## diamond cubic Si (Fd-3m), Au on Si's site next to B on Si's site, charge +1, spin 1/2, about C3v symmetry, nucleus: Si with 3 Si at 2.35 to 2.37 Å and 1 Au at 2.51 Å, 4.09 Å from the atom with the most spin, mean of 3 alike
PBEsol on HSE06 geometries results
remark: sensitive to the k-mesh; rough, as it's sensitive to the k-mesh; the isotropic part lacks core polarization
isotropic ²⁹Si hyperfine coupling a: -14.2 MHz
axial ²⁹Si hyperfine coupling b (A∥ = a + 2b): -3.40 MHz

## β-Si3N4 (P63/m), Al on Si's site next to interstitial O, charge 0, spin 1/2, about C1 symmetry, nucleus: Si with 4 N at 1.71 to 1.81 Å, 2.67 Å from the atom with the most spin
DFT-HSE06 results
remark: the isotropic part lacks core polarization
isotropic ²⁹Si hyperfine coupling a: -21.1 MHz
axial ²⁹Si hyperfine coupling b (A∥ = a + 2b): -2.73 MHz

## low quartz (SiO2), complex of arsenic replacing silicon and the silicon vacancy (As_Si–V_Si), charge 0, spin 1/2, about C1 symmetry, nucleus: Si with 4 O at 1.60 to 1.62 Å, 3.6 Å from the atom with the most spin
r²SCAN on HSE06 geometries results
remark: the isotropic part lacks core polarization
isotropic ²⁹Si hyperfine coupling a: -0.16 MHz
axial ²⁹Si hyperfine coupling b (A∥ = a + 2b): -0.29 MHz

## 4H-SiC (P63mc), As on Si's site next to interstitial N, 4H polytype, charge +1, spin 1/2, on the quasi-cubic site of Si, about C1 symmetry, nucleus: Si with 1 N at 1.72 Å and 3 C at 1.84 to 1.91 Å, 2.52 Å from the atom with the most spin, mean of 2 alike
PBEsol on HSE06 geometries results
remark: the isotropic part lacks core polarization
isotropic ²⁹Si hyperfine coupling a: -74.0 MHz
axial ²⁹Si hyperfine coupling b (A∥ = a + 2b): -5.04 MHz